| formula | space group | system | functional | remark | result |
|---|---|---|---|---|---|
| ordered Hf0.5Zr0.5O2 | Pc, #7 | (O_i–W_Hf) defect complex, ordered alloy, lowest-energy configuration for each charge state | HSE06 | not checked against measurements | relaxation volume in charge state +2 with the Fermi level at the valence band maximum 2.5 Å^3; relaxation volume of the defect with charge +2, electron chemical potential at the CBM 6.0 Å^3; rate of change of the formation energy with equibiaxial tensile strain in (001), charge +2, Fermi level at the top of the valence band 29 meV/%; strain derivative of the defect formation energy under uniaxial tension along [100], charge state +2, Fermi level at the VBM -63 meV/% |
| fcc Ni | - | Si_Ni | RPBE | this method missed its lab check | V_rel -0.8 Å^3; dE_f/dε for biaxial strain in the (111) plane, tension positive 13 meV/%; strain derivative of the defect formation energy under uniaxial tension along [100] 3 meV/% |
| sapphire (Al2O3) | - | (V_O–N_O) defect complex, energetically preferred configuration in each charge state | HSE06 | not checked against measurements | relaxation volume in charge state -1 with the Fermi level at the valence band maximum 1.8 Å^3; relaxation volume of the defect with charge -1, electron chemical potential at the CBM -6.5 Å^3; rate of change of the formation energy with equibiaxial tensile strain in (001), charge -1, Fermi level at the top of the valence band -126 meV/%; lowest slope of formation energy vs. tensile strain among defect orientations, uniaxial stress along [100], charge -1, Fermi level at the valence band maximum -73 meV/%; formation energy change per unit tensile strain under [100] uniaxial stress, highest value over orientations, q = -1, EF at the valence band maximum -14 meV/% |
| hcp Co | - | Au_Co | RPBE | this method missed its lab check | V_rel 7.8 Å^3; dE_f/dε for biaxial strain in the (001) plane, tension positive -145 meV/%; strain derivative of the defect formation energy under uniaxial tension along [100] -41 meV/% |
| β-N4Si3 | P63/m, #176 | As_Si, energetically preferred configuration in each charge state | HSE06 | not checked against measurements | relaxation volume in charge state -1 with the Fermi level at the valence band maximum 5.1 Å^3; relaxation volume of the defect with charge -1, electron chemical potential at the CBM 2.9 Å^3; rate of change of the formation energy with equibiaxial tensile strain in (001), charge -1, Fermi level at the top of the valence band -231 meV/%; lowest slope of formation energy vs. tensile strain among defect orientations, uniaxial stress along [100], charge -1, Fermi level at the valence band maximum -148 meV/%; formation energy change per unit tensile strain under [100] uniaxial stress, highest value over orientations, q = -1, EF at the valence band maximum 16 meV/% |
| GaInO4Zn | P2/m, #10 | Co_Ga, ordered-cation model, ground-state structure for each q | HSE06 | not checked against measurements | V_rel (q = 0) 0.2 Å^3 |
| monoclinic HfO2 | P21/c | interstitial O next to interstitial O, in its lowest form at each charge | HSE06 | not checked against measurements | relaxation volume in charge state +2 with the Fermi level at the valence band maximum 8.7 Å^3; relaxation volume of the defect with charge +2, electron chemical potential at the CBM 8.8 Å^3; rate of change of the formation energy with equibiaxial tensile strain in (001), charge +2, Fermi level at the top of the valence band -84 meV/%; strain derivative of the defect formation energy under uniaxial tension along [100], charge state +2, Fermi level at the VBM -6 meV/% |
| Al2Cu | I4/mcm, #140 | Zn_Al | r2SCAN | - | Ω_rel (supercell size: 192 sites) -0.8 Å^3; shortest defect–Cu distance 2.57 Å; net atomic charge of the Zn defect atom from Bader analysis -0.07 e |
| zinc-blende Si0.5Ge0.5 | F-43m, #216 | H_i, atomically ordered alloy, minimum-energy site along the migration pathway | r2SCAN | not checked against measurements | relaxation volume in charge state -1 with the Fermi level at the valence band maximum 1.6 Å^3; relaxation volume of the defect with charge -1, electron chemical potential at the CBM 4.4 Å^3 |
| bixbyite In2O3 | - | Fe_i, in the lowest-energy configuration along its migration path | r2SCAN | not checked against measurements | relaxation volume in charge state +3 with the Fermi level at the valence band maximum 11.8 Å^3; relaxation volume of the defect with charge +3, electron chemical potential at the CBM 28.0 Å^3 |
| hexagonal La2O3 | P-3m1, #164 | Mn_La, energetically preferred configuration in each charge state | r2SCAN | not checked against measurements | relaxation volume in charge state +2 with the Fermi level at the valence band maximum 4.0 Å^3; relaxation volume of the defect with charge +2, electron chemical potential at the CBM 4.6 Å^3 |
| monoclinic O2Zr | - | (V_O–N_O) defect complex, in the lowest-energy configuration along its migration path | r2SCAN | a rival form or path lies close; not checked against measurements | relaxation volume in charge state -1 with the Fermi level at the valence band maximum 1.9 Å^3; relaxation volume of the defect with charge -1, electron chemical potential at the CBM 1.8 Å^3 |
| wurtzite GaN | P63mc | Sb on Ga's site, in its lowest form at each charge | HSE06 | not checked against measurements | relaxation volume in charge state +1 with the Fermi level at the valence band maximum 10.1 Å^3; relaxation volume of the defect with charge +1, electron chemical potential at the CBM 16.2 Å^3; rate of change of the formation energy with equibiaxial tensile strain in (001), charge +1, Fermi level at the top of the valence band -201 meV/%; strain derivative of the defect formation energy under uniaxial tension along [100], charge state +1, Fermi level at the VBM -68 meV/% |
| TiSi2 | Fddd | V on Ti's site, with a the shortest axis and c the longest | r2SCAN | - | Ω_rel (supercell size: 192 sites) -4.9 Å^3; shortest defect–Si distance 2.51 Å; net atomic charge of the V defect atom from Bader analysis 0.90 e |
| cubic diamond (C) | - | Ni_C, energetically preferred configuration in each charge state | DD-r2SCAN | the spin is unsure | V_rel (q = 0) 8.1 Å^3; biaxial strain coefficient of the formation energy, (001) plane, tensile strain positive, charge state q = 0 -423 meV/%; strain sensitivity of the defect formation energy under [110] uniaxial tensile stress, signed minimum over orientations (q = 0) -257 meV/%; strain derivative of the defect formation energy for uniaxial stress along [110] (tensile strain positive), charge state 0, maximum over defect orientations -162 meV/% |
| AlNi | Pm-3m, #221 | C_i, most favorable position, C surrounded by 2 Ni and 4 Al atoms | r2SCAN | rough, from a coarse k-mesh | V_rel 10.3 Å^3 |
| B2 AlRu | Pm-3m, #221 | vanadium atom occupying an Al lattice site | PBEsol | not checked against measurements | V_rel -0.4 Å^3; dE_f/dε for biaxial strain in the (001) plane, tension positive 6 meV/%; strain derivative of the defect formation energy under uniaxial tension along [100] 2 meV/% |
| zinc-blende AsGa | - | Mg_i, in the lowest-energy configuration along its migration path | r2SCAN | a rival form or path lies close; this method missed its lab check | relaxation volume in charge state +2 with the Fermi level at the valence band maximum 21.6 Å^3; relaxation volume of the defect with charge +2, electron chemical potential at the CBM 57.1 Å^3 |
| diamond cubic Si | Fd-3m, #227 | N_Si, energetically preferred configuration in each charge state | r2SCAN | - | relaxation volume in charge state -1 with the Fermi level at the valence band maximum -21.3 Å^3; relaxation volume of the defect with charge -1, electron chemical potential at the CBM -18.5 Å^3; rate of change of the formation energy with equibiaxial tensile strain in (001), charge -1, Fermi level at the top of the valence band 163 meV/%; lowest slope of formation energy vs. tensile strain among defect orientations, uniaxial stress along [110], charge -1, Fermi level at the valence band maximum 3 meV/%; formation energy change per unit tensile strain under [110] uniaxial stress, highest value over orientations, q = -1, EF at the valence band maximum 150 meV/% |
| Nb | Im-3m | Si on Nb's site | PBEsol | this method missed its lab check | V_rel -5.4 Å^3 |
| SiZr2 | I4/mcm, #140 | Si_i | r2SCAN | - | Ω_rel (supercell size: 192 sites) 22.7 Å^3; shortest defect–Zr distance 2.33 Å |
| RhSi | Pnma, #62 | off-center O on the Rh site | r2SCAN | - | Ω_rel (supercell size: 192 sites) 0.2 Å^3; shortest defect–Si distance 1.73 Å; distance of the O defect atom from the centre of its site 1.20 Å; net atomic charge of the O defect atom from Bader analysis -1.79 e |
| alpha-quartz SiO2 | P3221 | interstitial Ag, in its lowest form at each charge | r2SCAN | not checked against measurements | relaxation volume in charge state +2 with the Fermi level at the valence band maximum 9.2 Å^3; relaxation volume of the defect with charge +2, electron chemical potential at the CBM 39.0 Å^3 |
| wurtzite AlN | P63mc, #186 | (O_N–Ga_Al) defect complex, energetically preferred configuration in each charge state | r2SCAN | not checked against measurements | relaxation volume in charge state -1 with the Fermi level at the valence band maximum 6.5 Å^3; relaxation volume of the defect with charge -1, electron chemical potential at the CBM -0.3 Å^3; rate of change of the formation energy with equibiaxial tensile strain in (001), charge -1, Fermi level at the top of the valence band -202 meV/%; lowest slope of formation energy vs. tensile strain among defect orientations, uniaxial stress along [100], charge -1, Fermi level at the valence band maximum -90 meV/%; formation energy change per unit tensile strain under [100] uniaxial stress, highest value over orientations, q = -1, EF at the valence band maximum -37 meV/% |